Simulation summary

Formula  Symmetry  Case  Method  Remark  Result
ordered Hf0.5Zr0.5O2  Pc, #7  S on the O site, polar orthorhombic phase, Hf and Zr in alternate (001) planes, charge +3, spin 1/2, on the O site with 2 Hf and 1 Zr at a mean 2.11 Å, about C1 symmetry, nucleus: O with 2 Hf at 2.01 to 2.14 Å and 2 Zr at 2.23 to 2.33 Å, 4.15 Å from the atom with the most spin  HSE06  this charge is never the stable one  ¹⁷O principal hyperfine coupling constant (smallest in magnitude) -1.35 MHz; intermediate-magnitude principal value of the ¹⁷O hyperfine tensor -1.37 MHz; oxygen-17 hyperfine interaction tensor eigenvalue farthest from zero -10.2 MHz; core-polarization contribution to the ¹⁷O isotropic hyperfine coupling constant 2.34 MHz
hexagonal zinc oxide  P6_3mc, #186  Al_Zn at an a-type edge threading dislocation, Burgers vector 1/3⟨11-20⟩, line along [0001], glide plane (1-100), core structure: 8 ring, one defect per 10.4 Å of line  r²SCAN  this method missed its lab check in Si  Eb to the dislocation (Eb > 0 attractive), EF − E_VBM = 0.18 eV 0.38 eV; Eb to the dislocation (Eb > 0 attractive), EF − E_VBM = 1.19 eV 0.38 eV
zinc-blende GaAs  F-43m  interstitial P, charge -1  PBEsol (partly with r²SCAN force constants) + T-matrix  not checked against measurements; the defect's scattering is probably a little low; a charged defect's resonance can depend on the cell's size; from a small supercell, whose images affect the defect strongly  first (lowest) phonon-scattering resonance frequency, from phase shifts, whether sharp or broad 1.5 THz
(10-10)-oriented AlN whose outermost Al atoms each carry one NH2 and whose outermost N atoms each carry one H  -  surface N atom (bonded to 2 H and Al, and to Al of the adsorbate; donating 2 H bonds to N; 0.2 Å above the adsorbate-free surface's top heavy atom) beside intact adsorbed AlMe2Cl, coverage 1.08 per nm²  HSE06 ΔSCF on r²SCAN+rVV10 geometries  its lab check passed, but had no case like this  N 1s binding energy (referenced to the vacuum level of the adsorbate-free surface, calibrated to one measured line) 402.72 eV; ΔBE(N 1s) vs. the substrate peak 1.78 eV
S grain boundary diffusion along the Σ9 (221)[1-10] symmetric tilt boundary in fcc Ir  -  -  PBEsol  the same calculation in r2SCAN missed its lab check  Q = E_f + Em along [1-10] (E_f = 0 if no defect must form) 0.85 eV; Q = E_f + Em along [11-4] (E_f = 0 if no defect must form) 2.89 eV; activation energy in the easiest direction minus the bulk value -2.17 eV; minimum Qgb plus segregation energy, relative to lattice diffusion -3.65 eV
amorphous In-Ga-Zn oxide (In:Ga:Zn = 1:3:6)  -  Ga atom (neighbours O at 1.83, 1.85 and 1.92 Å; H at 1.58 Å; nearest metal Ga at 2.94 Å; 1.58 Å from the defect) at an O vacancy holding one H (charge -1; as H on metal; the missing O was bonded to 1 Ga and 3 Zn; nearest metals Ga at 1.8 Å, Zn at 2.0 Å, Zn at 2.0 Å, Zn at 2.6 Å and In at 3.3 Å)  HSE06 ΔSCF on r²SCAN geometries  not checked against measurements; a learned potential made the glass; it may ionize in a larger cell; metals trap two of the electrons, and in HSE06 such forms are almost never as stable as charge +1; without the cell's charged background, about 0.2 eV higher per unit of positive charge  ΔEB(Ga 2p) with respect to the pristine-film Ga average 0.04 eV
a-In-Ga-O (cation ratio In:Ga = 2:1)  -  O atom (neighbours Ga at 1.87 Å (which has 4 O), Ga at 1.88 Å (4 O), In at 2.15 Å (5 O); 1.97 Å from the defect) at an O vacancy (charge 0; the missing O was bonded to 3 In and 1 Ga; nearest metals In at 1.7 Å, In at 2.0 Å, Ga at 2.2 Å, In at 2.7 Å and Ga at 3.3 Å)  r²SCAN with a full core hole  such values missed their lab check; a learned potential made the glass; includes a lasting rearrangement of the glass  O K-edge absorption onset shift relative to the same atom without the defect 0.45 eV; shift of the intensity-weighted mean energy of the O K-edge absorption vs. the same atom with the defect absent 0.06 eV
oxygen vacancy with incorporated hydrogen near the interface between amorphous HfO2 and the amorphous Al2O3 beneath it  -  0.9 Å into the amorphous Al2O3 from interface 1  HSE06  one site in one model; a metastable level; the passivant doesn't stay bonded at the defect; includes a wider rearrangement of the stack; its depth differs with its charge; this method missed its lab check  (+2/+1) charge transition level above the a-HfO2 VBM 1.04 eV